Calculated properties

the second transition state in the aqueous cleavage of the Sn-O bond of Sn(OH)3-OGa(OH)2(H2O) (a cluster model of an oxide of In, Ga, Zn or Sn, such as IGZO or ITO) by H3PO4, 3 further explicit waters, etchant at 1 mol/L, a path on which the metal first binds the new group; at this point: Sn-O breaks and 2 H transfers | B3LYP-D4/C-PCM | d(Sn–O) for the bond to the leaving group: 2.480 Å | imaginary-mode frequency ν$_i$ (magnitude): 613 1/cm
hafnium carbide (space group Fm$\bar{3}$m), Na impurity, rich limits set by the pure elements or spontaneous vacancies, ignoring other compounds | optB86b-vdW on r2SCAN geometries (remark: not checked against measurements) | Q$_{int}$ (equilibrium, Hf-rich, from the most stable site): 3.44 eV | Q$_{int}$ (equilibrium, C-rich, from the most stable site): 4.86 eV
clean Rh(111) surface, F atom (bonded to C; F-C 1.35 Å; one of 4 alike) of intact adsorbed hexafluorobutadiene, coverage 1.01 per nm² | r2SCAN ΔSCF on r2SCAN+rVV10 geometries (remark: not checked against measurements) | ΔE$_B$(F 1s) + Φ(adsorbate-free surface), relative to gaseous C$_4$F$_6$ F bonded to C at 1.31 Å: -4.27 eV | initial-state part of the F 1s shift (relative to F bonded to C in gaseous C4F6, F-C 1.31 Å, after adding the adsorbate-free surface's work function): -1.49 eV | final-state (screening) part of the F 1s shift (relative to F bonded to C in gaseous C4F6, F-C 1.31 Å, after adding the adsorbate-free surface's work function): -2.78 eV
amorphous In-Ga-Zn oxide (In:Ga:Zn = 2:3:1), Ga atom (neighbours O at 1.82, 1.82, 1.82 and 1.91 Å; nearest metal Zn at 3.04 Å; 2.25 Å from the defect) at an O vacancy (charge +2; the missing O was bonded to 2 In, 1 Ga and 1 Zn; nearest metals In at 2.1 Å, Ga at 2.2 Å, In at 2.3 Å, Zn at 2.6 Å and In at 3.2 Å) | r2SCAN ΔSCF (remark: not checked against measurements; a learned potential made the glass; without the cell's charged background, about 0.2 eV higher per unit of positive charge) | Ga 2p core-level binding energy shift relative to the Ga average in the defect-free film: 0.12 eV